Computed values

- Al2SiO5 in non-crystalline form, one N2 molecule, at one cell's bottleneck, in a ring of 3 Al, 3 Si and 6 O atoms, centred 1.95 Å from the nearest atom of the undisturbed glass, closest contact N to O 2.25 Å: PBE0-D3(BJ) on r2SCAN+rVV10 geometries (remark: not checked against measurements; a learned potential made the glass; bonds of the glass change; counted from a lower form of the glass; the top is approximate, as no saddle converged) overall diffusion barrier along the optimal minimum-energy path (MEP) through the glass, referenced to the lowest-energy site 2.29 eV
- amorphous SiBCN with 8% H (modelled as Si28B24N54C8H10), one triplet O2 molecule, at one cell's bottleneck, in a ring of 7 Si, 4 B and 11 N atoms, centred 1.86 Å from the nearest atom of the undisturbed glass, closest contact O to H 2.14 Å: r2SCAN+rVV10 (remark: not checked against measurements; the glass is a bond-switching model; the search can miss sites where the gas takes an electron or reacts; for the intact gas, which may also react with the glass; counted from a lower form of the glass) overall diffusion barrier along the optimal minimum-energy path (MEP) through the glass, referenced to the lowest-energy site 1.09 eV
- a-SiCN:H (21 at.% H, Si46N32C26H28), one Xe atom, at one cell's bottleneck, in a ring of 11 Si, 5 C and 6 N atoms, centred 1.83 Å from the nearest atom of the undisturbed glass, closest contact Xe to H 2.49 Å: rev-vdW-DF2 on r2SCAN+rVV10 geometries (remark: not checked against measurements; the glass is a bond-switching model; counted from a lower form of the glass) overall diffusion barrier along the optimal minimum-energy path (MEP) through the glass, referenced to the lowest-energy site 1.77 eV